Simulation summary

Calculations on the reaction Si-Si + HCl → Si-Cl + H-Si of one molecule with one Si-Si bond in Si₄₄O₆₆ model of amorphous SiOₓ with x = 1.5 (at one 2.42 Å bond picked for a low product, with the attacked Si bonded to 2 O and 2 Si, and the leaving Si to 2 O and 2 Si at angles of 102°, 111° and 117° to the bond, in the product) with r2SCAN+rVV10 (remark: the glass is a bond-switching model) yield a Si–Si distance between the attacked center and the leaving atom of 4.32 Å, a Si···Cl separation of the attacked centre and the guest molecule's Cl of 2.05 Å, a r(Cl_mol···H_transferred) of 4.76 Å and a distance of the transferred hydrogen atom from the leaving silicon atom of 1.49 Å.